Crystal; System; Functional; Remark; log10(r_net / s⁻¹) per site at 250 °C, competing reactions neglected; log10(r_net / s⁻¹) per site at 400 °C, competing reactions neglected; log10(r_net / s⁻¹) per site at 550 °C, competing reactions neglected
a-SiO2 with a surface OH coverage of 4.1 per nm²; "reaction O-[C5H15N2Si]* + MoCl5 → O-MoCl4* + [C5H15N2Si]Cl at a full inhibitor layer of tris(dimethylamino)(methyl)silane (bound by SiMe(NMe2)3 + H* → SiC5H15N2* + C2H7N; 1.4 per nm²), less one molecule per cell,, 1.45 nm² cell, gas at 10 Pa"; transition-state theory on HSE06-D3(BJ)//r2SCAN+rVV10; "not checked against measurements; one patch of a glass that a learned potential made; the slab has a lower form; with estimated vibrations"; -19.9; -15.7; -13.1